DFT results

PBEsol gives Cd<sub>2</sub>Ge<sub>3</sub>O<sub>8</sub> [C2/m, no. 12] (uniaxial strain ε = +2.4% along [100]) a volume of 12 Å³/atom.